Calculated properties

[DFT (r2SCAN)] Y4IrCu3 [Pmm2, #25]: heat of formation = -0.4 eV per atom
[DFT (r2SCAN)] La3SbS6 [P21]: ε∞ (r2SCAN) = 7.03
[DFT (r2SCAN)] CrB-type HfAl: modulus of rigidity (G) = 81 GPa, modulus of elasticity in tension = 201 GPa
[DFT (r2SCAN)] LiHgAsO4 [Cmcm, #63]: heat of formation = -1.3 eV per atom
[r²SCAN+rVV10] MgCN2 [R-3m, #166]: modulus of rigidity (G) = 27 GPa, modulus of elasticity in tension = 76 GPa
[evGW0 from r²SCAN] Zr3N4 [Pnma, #62]: minimum direct band gap (evGW0) = 2.01 eV; vs experimental value: Zr3N4 (cubic (c-Zr3N4), I-43d): band gap = 1.6 eV
[DFT (r2SCAN)] TiNbSn [Cmcm, #63]: heat of formation = -0.3 eV per atom
[DFT (r2SCAN)] Sc2S3 [Fddd, #70]: magnetic moment per atom = 0.0 μB/atom
[r²SCAN, against HSE06's band edges] Bi4Si3O12 [I-43d], interstitial Br: donor level below the CBM = 3.97 eV, defect acceptor level above the valence band edge = 1.36 eV, depth ΔE of the deepest defect level from the closer of Ec and Ev = 1.36 eV
[DFT (r2SCAN)] MgPd8Zn2 [C2/m]: magnetic moment per atom = 0.0 μB/atom
[DD-r²SCANH with spin-orbit coupling] K8Pb3HgCl16 [C2/m]: computed band-gap energy = 5.3 eV
[r²SCAN, harmonic] InB3O6 [C2, #5]: lowest Γ-point optical phonon frequency (r2SCAN, negative if imaginary) = 138 cm-1, highest Γ-point phonon frequency without LO-TO splitting (r2SCAN) = 1527 cm-1, lowest r2SCAN vibrational frequency among modes that double the unit cell (negative for an imaginary mode) = 15 cm-1, frequency of the most unstable phonon mode from r2SCAN (negative, or 0 if all modes are stable) = 0 cm-1, maximum phonon frequency (r2SCAN) = 1576 cm-1, mode-averaged phonon frequency ω_avg from the r2SCAN meta-GGA = 622 cm-1
[r²SCAN+rVV10] AgCdGaTe3(010) slab [Cm, #8]: semilocal EA = 4.60 eV, semilocal ionization energy = 4.90 eV
[DFT (r2SCAN)] Fe5Pd [Cmmm], (031) surface: E_surf = 2.2 J m-2
[DFT (r2SCAN)] Co7Ge8NbTe8 [P1, #1]: density ρ = 7.89 g/cc, E_hull (compound itself excluded from the hull) = 126 meV atom⁻¹, energy of cohesion = 3.77 eV per atom
[DFT (r2SCAN)] stillwellite-type CaBPO5: computed band-gap energy = 6.2 eV
[r²SCAN+rVV10] ErCuSb2 [P4/nmm]: mean atomic volume = 22 A^3/atom
[DFT (r2SCAN)] Ti4NiC2(001) slab [Cmcm, #63], no spin: E_surf = 2.4 J m-2
[DFT (r2SCAN)] YAl2N3 [Cmc21]: bulk modulus B = 176 GPa
[DFT (r2SCAN)] CaCu4Al6 [P-6m2, #187]: spin polarization of the current (negative for minority spin) = 0.00 %, minimum plasma energy ħω_p over all directions = 4.06 eV, intraband plasma frequency maximised over crystal directions = 5.81 eV, resistivity scaling figure of merit ρ0 × λ = 18.3 10⁻¹⁶ Ω m², ρλ along the best axis = 12.4 10⁻¹⁶ Ω m², product of bulk resistivity and mean free path along the least favourable axis = 23.9 10⁻¹⁶ Ω m²
[DFT (r2SCAN)] Ru2Ir3(112) slab [C2/c, #15]: E_surf = 2.9 J m-2
[HSE06+D3] Bi2CdS4 [R-3m, #166], neutral V(S), S-rich: formation enthalpy = 2.1 eV
[r²SCAN+rVV10] SrO2 [Pnma, #62]: magnetic moment per atom = 0.0 μB/atom
[DFT (r2SCAN)] LiAg4Sb(010) slab [Cmmm, #65]: E_surf = 0.6 J m-2